{"formula": "orthorhombic InCrO₃", "sg": "No. 33", "case": "no spin", "xc": "PBE", "volume [Å³/atom]": 10}
{"formula": "TaSi2CGe2", "sg": "Imm2", "xc": "PBE", "volume [Å³/atom]": 18}